{"formula": "MnBr2", "sg": "C2/m", "case": "at 1 GPa", "xc": "vdW-DF-C09", "largest atomic spin magnetic moment [Bohr magnetons]": 4.404, "measured": "MnBr2 (CdI2 type, P-3m1) at ambient pressure: ordered moment 5 μB (for Mn)"}
{"formula": "SrCrGe2O7", "sg": "Cmcm", "xc": "PBE+U", "largest atomic spin magnetic moment [Bohr magnetons]": 2.120}
{"formula": "Cu2FeSiTe4", "sg": "No. 42", "case": "under biaxial strain of -0.8% in the (001) plane", "xc": "GGA-PBEsol", "largest atomic spin magnetic moment [Bohr magnetons]": 2.735, "ΔE vs. the undeformed cell [meV atom⁻¹]": 0.730, "mean in-plane stress σ_∥ (positive = tensile) [GPa]": -0.566}
{"formula": "AlAuCr4S8", "sg": "No. 216", "case": "ferromagnetic order", "xc": "GGA-PBE", "largest atomic spin magnetic moment [Bohr magnetons]": 2.909}